DFT results

As measured, unstrained Ni0.75Pt0.25 (alloy) has a saturation moment per atom of 0.44 μB. HSE06 predicts that Ni3Pt (P63/mmc) (in the Ni3Fe lattice) has a net magnetization of 0.7 μ_B/atom.